First-principles data

Q: What does DFT-PBEsol give for CdCr2TiO6 in R3?
A: The density is 5.768 g/cm³, the mean distance to the nearest neighbour is 1.955 Å, the lattice constant a is 5.124 Å, the lattice constant c is 13.69 Å and the mean distance from the Ti site to its 6 nearest neighbours is 1.984 Å.

Q: What does DFT-PBEsol give for ZrPt5Co2 in I4/mmm, no. 139 (opposite spins on successive (100) layers)?
A: The density of states within about 0.4 eV of the Fermi level is 1.150 states/eV per atom, the largest spin moment on one atom is 1.634 μB and the energy relative to the ferromagnetic start is 180.2 meV per Co atom.

Q: What does HISS give for Y3ScGa2Se6 in Cm, no. 8?
A: The volume is 24.3 Å³ per atom.

Q: What does DFT (r2SCAN) give for YAg2Si2 in I4/mmm?
A: The lattice constant a is 4.134 Å, the lattice constant c is 10.75 Å, the density is 6.524 g/cm³ and the mean distance to the nearest neighbour is 2.573 Å.

Q: What does WC give for YMn2Sn2 in I4/mmm, no. 139 (remark: not the ground state)?
A: The net magnetic moment is 1.45 μB per atom.

Q: What does hybrid DFT (HSE06) give for CaO2 in I4/mmm, no. 139?
A: The lattice constant a is 3.279 Å, the lattice constant c is 6.848 Å, the density is 3.251 g/cm³, the mean distance to the nearest neighbour is 1.801 Å, the shortest distance from Ca to its first shell of neighbours is 2.434 Å and the longest distance from Ca to its first shell of neighbours is 2.682 Å.
Experimentally, it has a = 3.54, c = 5.91 Å (C11) and a density of 3.23 g/cm³.

Q: What does hybrid DFT (HSE06) give for Cs2CuAuCl6 in I4/mmm, no. 139?
A: The formation energy is -1.19 eV per atom.

Q: What does hybrid DFT (HSE06) give for Ba2Lu2O5 in P4/mmm, no. 123 (external pressure of 20 GPa)?
A: The lattice constant a is 4.191 Å, the lattice constant c is 7.620 Å, the density is 8.740 g/cm³, the mean distance to the nearest neighbour is 2.219 Å and the mean distance from the Lu site to its 5 nearest neighbours is 2.083 Å.